DFT results

r2SCAN+D3(BJ) run on HfPdSi in Pnma, Zr-for-Hf substitution (Zr_Hf), site fraction 1/16 finished: ΔE_sub = -0.20 eV
HSE06 run on Ca₃N₃V in Cmcm, (001) facet, 5.0 Å thick film finished: average nearest-neighbor distance = 2.052 Å, film thickness measured between the outermost atomic centers = 2.599 Å, min. internuclear distance = 1.805 Å
HSEsol run on B₂Fe₂Hf in I4/mmm finished: largest atomic spin magnetic moment = 2.570 Bohr magnetons
HSE03 run on BaCo₄La₂O₁₀Sr in I4/mmm (remark: doubtful: the run may have ended in a false, metastable or unconverged electronic or spin state) finished: net magnetic moment μ = 0.56 μB/atom
HSE06 run on Rh₃Ti in Pm3̄m finished: DOS near E_F (about ±0.4 eV) = 0.585 states/eV per atom
LDA run on AlGa₃InN₅ in Imm2, neutral In vacancy (V_In), supercell size: 50 atoms, reference: pure elements (remark: doubtful: it includes the strain energy of another functional's geometry) finished: defect formation enthalpy ΔH_f = 6.26 eV
r2SCAN run on PbCd4S3Se2 in C2/m, Mn substituting for Cd (next to 3 S and 3 Se), 1 in 12 finished: ΔE_sub = -0.45 eV
mBEEF run on Pt3Pd3S11Cl in Cm, close pair (remark: doubtful: it includes the strain energy of another functional's geometry) finished: pair association energy (negative favors association) = 0.220 eV